| Formula | Space group | Theory | Result |
|---|---|---|---|
| FeGaMn2O6 | P1 | r2SCAN + spin-orbit coupling | magnetocrystalline anisotropy energy per unit volume 1.05 MJ/m³; magnetocrystalline anisotropy energy 0.22 meV per magnetic atom; magnetocrystalline anisotropy field μ₀H_A 7.6 T; magnetic hardness parameter κ 3.33; theoretical maximum energy product 24 kJ/m³; magnetic polarization J (spin only) 0.34 T |
| C3Ge3Sc4Zr2 | C2/c | r²SCAN | avg. Bader vol. (Sc) 10.6 Å^3; avg. Bader vol. (Zr) 13.6 Å^3; avg. Bader vol. (Ge) 27.0 Å^3; avg. Bader vol. (C) 16.8 Å^3 |